Calculations on an In atom (bonded to 3 C, and to O of the surface) of intact adsorbed InMe3 on clean monoclinic HfO2(001) surface (coverage 0.95 per nm²) with r²SCAN+rVV10 (remark: the surface is metastable, as it has a lower form) yield a length of the shortest indium–carbon bond of 2.15 Å, a longest In-C bond distance of 2.48 Å, an interatomic distance of the In-O bond (adsorbate to substrate) of 2.14 Å and a height relative to the topmost heavy atom of the surface before adsorption of 2.1 Å.